DFT results

B2S4Sr (space group R-3) was studied in r²SCAN, where its strongest Raman line equals 62 cm-1, its strongest Raman line percent of area equals 34, its strongest Raman line efficiency equals 490 ×10⁻⁹ per cm per sr, its total Raman efficiency equals 1400 ×10⁻⁹ per cm per sr and its mean electronic permittivity equals 4.20.
langasite-type Ga5GeLa3O14 was studied in r²SCAN, where its strongest Raman line equals 234 cm-1, its strongest Raman line percent of area equals 10, its strongest Raman line efficiency equals 31 ×10⁻⁹ per cm per sr, its total Raman efficiency equals 300 ×10⁻⁹ per cm per sr and its mean electronic permittivity equals 3.81.
Within r2SCAN+rVV10 and r2SCAN, Ag2HgI4 (space group I-4) is found to have a strongest Raman line of 118 cm-1, a strongest Raman line percent of area of 53, a strongest Raman line efficiency of 3300 ×10⁻⁹ per cm per sr, a total Raman efficiency of 6200 ×10⁻⁹ per cm per sr and a mean electronic permittivity of 5.24.
Within r²SCAN, N4WZn3 (space group I-42m) is found to have a strongest Raman line of 888 cm-1, a strongest Raman line percent of area of 79, a strongest Raman line efficiency of 1600 ×10⁻⁹ per cm per sr, a total Raman efficiency of 2000 ×10⁻⁹ per cm per sr and a mean electronic permittivity of 6.46.
B6BaF2O24Si3Y6 (space group P3m1) was studied in r²SCAN, where its strongest Raman line equals 435 cm-1, its strongest Raman line percent of area equals 11, its strongest Raman line efficiency equals 12 ×10⁻⁹ per cm per sr, its total Raman efficiency equals 110 ×10⁻⁹ per cm per sr and its mean electronic permittivity equals 3.19.
Within r²SCAN, AgBaFSe (space group P4/nmm) is found to have a strongest Raman line of 68 cm-1, a strongest Raman line percent of area of 35, a strongest Raman line efficiency of 470 ×10⁻⁹ per cm per sr, a total Raman efficiency of 1400 ×10⁻⁹ per cm per sr and a mean electronic permittivity of 5.08.
Within r2SCAN+rVV10 and r2SCAN, Au2CaGeS4 (space group I222) is found to have a strongest Raman line of 319 cm-1, a strongest Raman line percent of area of 42, a strongest Raman line efficiency of 2500 ×10⁻⁹ per cm per sr, a total Raman efficiency of 6000 ×10⁻⁹ per cm per sr and a mean electronic permittivity of 6.26.
Within r²SCAN, BaN4Ta2 (space group Cc) is found to have a strongest Raman line of 679 cm-1, a strongest Raman line percent of area of 12, a strongest Raman line efficiency of 150 ×10⁻⁹ per cm per sr, a total Raman efficiency of 1300 ×10⁻⁹ per cm per sr and a mean electronic permittivity of 5.19.